## pristine cobalt (0001) substrate, O atom (bonded to 3 Co of the surface) of the adsorbed product of the step OMe* → O* + CH3* (earlier: OMe is adsorbed alone), adsorbed at a surface density of 1.19 × 10¹⁴ per cm²
r2SCAN ΔSCF on r2SCAN+rVV10 geometries results
remark: the product may have lower forms
O 1s BE (vs. EF, one-point calibration to experiment): 529.12 eV

## clean Si(111)-2×2 with adatoms, reaction SnCl4(g) → SnCl3* + Cl* (dissociative adsorption; SnCl3 goes to the Si rest atom and Cl to the Si adatom) at an adatom and the nearest rest atom (bare Si and bare Si), 1.54 nm² cell
rev-vdW-DF2//r2SCAN+rVV10 results
remark: not checked against measurements
ΔE_ads of the pre-reaction complex (negative when bound): -1.60 eV
final-state energy referenced to the separated reactants: -2.96 eV

## gaseous Ni(CH3N(CH3)NH)(tmeda)Cl, tmeda: tetramethylethylenediamine
ωB97M-V//ωB97X-D3(BJ) results
remark: a ground state's spin is unsure
GS spin multiplicity: 3

## clean rutile TiO2 (110) surface, ordered monolayer of the thiol C12H10S (R-SH → RS* + H*, R = biphenyl-4-yl, H* on a surface anion)
BEEF-vdW on rev-vdW-DF2 geometries results
remark: this kind of calculation missed its lab check; sensitive to the slab's thickness; at one density or more, not every molecule is bonded to the surface; at one density or more, protons moved, so the layer isn't quite the equation's product
surface coverage that minimizes the energy per molecule (out of 2.61, 3.49 and 5.23): 2.61 molecules/nm²

## 4H-silicon carbide in #186, S at the C position complexed with vanadium at the Si position, 4H polytype, charge 0, spin 3/2, on the quasi-cubic site of C and the quasi-cubic site of Si, about Cs symmetry, nucleus: Si with 4 C at 1.82 to 1.91 Å, 3.14 Å from the atom with the most spin, mean of 2 alike
DD-PBE0 on HSE06 geometries results
spin density integrated over the atom's Voronoi cell: 0.024 electrons

## magnesium oxide (MgO), Tc at the Mg position, charge +3, spin 1, about D4h symmetry, nucleus: Tc with 6 O at 1.93 to 2.01 Å, part of the defect and with the most spin
DD-PBE0 on HSE06 geometries results
remark: not checked against measurements
quadrupole coupling constant CQ of ⁹⁹Tc: 36.2 MHz

## amorphous In-Ga-Zn oxide (In:Ga:Zn = 5:1:6), hydroxyl's O at an O vacancy holding two H (charge +2)
HSE06 ΔSCF on r2SCAN geometries results
remark: a learned potential made the glass; without the cell's charged background, about 0.2 eV higher per unit of positive charge; some sites include a lasting rearrangement of the glass
average O 1s binding energy shift of 7 sites with respect to the O average in the defect-free film: 1.33 eV
shift in O 1s core-electron binding energy (ΔCEBE) from the O average of the film without defects, minimum of 7 sites: 0.88 eV
O 1s core-level binding energy shift relative to the O average in the defect-free film (maximum over 7 sites): 1.75 eV

## Se on S's site in free-standing monolayer SnS (puckered)
HSE06 hybrid DFT results
remark: the defect holds the carrier little better than the perfect sheet does; one charge is never the lowest in HSE06 (negative U); an unsure charge correction; such values missed their lab check
(+2/+1) defect level above the top of the valence band: 0.02 eV
(+2/+1) defect level below the bottom of the conduction band: 2.21 eV
defect level ε(+2/+1) with respect to the vacuum level: -5.19 eV

## zinc-blende GaAs in F-43m, S on As's site next to a vacancy of As, net spin 0 μB at charge +2 and 1 μB at charge +1
HSE06 hybrid DFT results
remark: one charge is never the lowest (negative U); the pair isn't bound at some charges; the carrier changes its orbital on the way; one vibration describes it poorly; such barriers missed their lab check, and real ones can be far lower
Marcus barrier for electron capture in charge state +2: 0.02 eV
classical hole capture barrier at charge +1 from the configuration coordinate diagram: 0.00 eV
Marcus activation energy for hole capture by the defect in charge state +1: 0.00 eV

## o-hafnium oxide in #29, La at the Hf position complexed with Ta at the Hf position, charge -1, spin 1/2, about C1 symmetry, nucleus: Hf with 7 O at 2.04 to 2.23 Å, 3.5 Å from the atom with the most spin
r2SCAN on HSE06 geometries results
remark: the electron may be partly the host's own
spin density integrated over the atom's Voronoi cell: 0.006 electrons

## CdTe in F-43m, in shear on (111) along [-1-12], other stresses relaxed
RPBE results
remark: not checked against measurements; in r2SCAN an instability sets in before the peak
engineering shear strain γm corresponding to the stress maximum: 33.1 %

## antipolar Pbca phase of HfO2 with Si and Sn substituted on 3.12% and 3.12% of the cation sites, respectively, unstressed, disorder represented by a single Hf30SiSnO64 quasirandom cell
DFT-LDA results
remark: not checked against measurements
calculated Eg (counting any defect levels): 3.71 eV

## InAl3P4 in #215, W at the In position, ordered alloy
DD-RSH-CAM results
W–P nearest-neighbour bond length for charge -1: 2.44 Å
off-center displacement of W (charge state -1): 0.00 Å

## O-covered Ir(111) (0.25 ML, fcc sites, 2×2), C atom (in C3H9AlN; bonded to 3 H and N; one of 3 alike) of reacted AlH3(NMe3) (split into C3H11AlN (on Ir and O) and H (on Ir)), adsorbed at a surface density of 0.98 × 10¹⁴ per cm²
r2SCAN on r2SCAN+rVV10 geometries results
remark: other products may be lower; the hole is probably overscreened in this small cell
C Bader charge (core-hole state, incl. hole charge): -0.82 e
screening electrons gained by the adsorbate with the core hole (Bader count, which overstates charge transfer): 0.36

## amorphous phase of In-Ga-Zn-O with 1:2:1 cation stoichiometry, Ga atom (neighbours O at 1.97, 1.99, 2.00 and 2.00 Å; H at 1.57 Å; nearest metal Ga at 2.99 Å; 1.57 Å from the defect) at interstitial H (charge -1; as H on metal; nearest metals Ga at 1.6 Å, Ga at 2.7 Å, Ga at 2.9 Å, Zn at 3.2 Å and Zn at 3.4 Å)
HSE06 on r2SCAN geometries results
remark: such values missed their lab check; a learned potential made the glass; usually not the lowest form at this charge
quadrupole interaction constant C_Q of the ⁷¹Ga nucleus: -35.0 MHz
electric-field-gradient (EFG) asymmetry η: 0.61

## aluminum (Al) in #225, adsorbed F* on the (111) facet, surface: vicinal (332) (unreconstructed), step: B (close-packed, triangular microfacet), terrace width: 13.1 Å, coverage: 1 F/8.5 Å of step, adsorption site: mid-terrace, coordination: 2 Al_terrace
RPBE on rescaled PBEsol geometries results
remark: not checked against measurements
energy relative to the most stable terrace site: 0.25 eV